Simulation summary

Task: estimate the r2SCAN+U result for CoNi2O4 (Pmma).
Answer: mean atomic volume 10.0 Å³/atom

Q: What does DFT-LDA give for OsHfP (Pnma)?
A: The mean atomic volume is 14.6 Å³/atom.

Q: What does DFT (PBE) give for Cs12S5F2 (Cmmm)?
A: The mean atomic volume is 43.3 Å³/atom.

Q: What does r2SCAN+rVV10 give for TlBiO2 (Pmma)?
A: The calculated density is 9.25 g/cc and the energy of cohesion is 3.73 eV atom⁻¹.

Q: What does DFT (r2SCAN) give for Ru3USi2 (P6/mmm)?
A: The calculated density is 10.36 g/cc, the signed distance to the hull of all other phases (positive above) is 103 meV/atom, the energy of cohesion is 6.20 eV atom⁻¹ and the DOS(EF) is 0.64 per eV per atom.

Task: estimate the DFT (r2SCAN) result for KBaFe4P4 (Cmmm).
Answer: calculated band-gap energy 0.00 eV

Task: estimate the DFT (r2SCAN) result for SnNa (I41/amd).
Answer: calculated band-gap energy 0.00 eV

Task: estimate the DFT (r2SCAN) result for FeLaSi2 (Cmcm).
Answer: total magnetic moment per atom 0.00 μB/atom